Crystal  Symmetry  Method  Smallest direct QP gap between same-spin bands from one-shot GW on HSE06 [eV]  CBM exchange splitting (G0W0, HSE06 starting point) [eV]  Bandgap from single-shot GW on top of HSE06 [eV]  Valence band edge spin splitting (HSE06+G0W0) [eV]  experiment
gamma-lithium iron dioxide  -  G0W0@HSE06  4.35  0.00  4.23  0.00  -
1T-Li2MnO2  -  G0W0@HSE06  5.57  0.00  5.56  0.00  -
AgMnF6  P-1  G0W0@HSE06  4.28  2.18  4.20  0.24  -
cobaltic fluoride  C2/c  G0W0@HSE06  5.65  0.00  5.63  0.00  -
NiAs-type manganese monoselenide  P6_3/mmc  G0W0@HSE06  3.18  0.00  2.69  0.00  MnSe (NaCl type, Fm-3m): band gap 2.5 eV